Calculated properties

## K$_{5}$LiO$_{2}$S (space group P4/mmm)
PBEsol, with HSE06's band energies results
ab-plane hole mobility μ$_{h}$ for tetragonal, trigonal or hexagonal symmetry: 1 cm2/V·s
acoustic-phonon contribution to the hole resistivity, to the nearest 5%: 0.0 %

## LaHSe (space group P6$_{3}$/mmc)
PBEsol, with HSE06's band energies results
ab-plane hole mobility μ$_{h}$ for tetragonal, trigonal or hexagonal symmetry: 86 cm2/V·s
acoustic-phonon contribution to the hole resistivity, to the nearest 5%: 0.0 %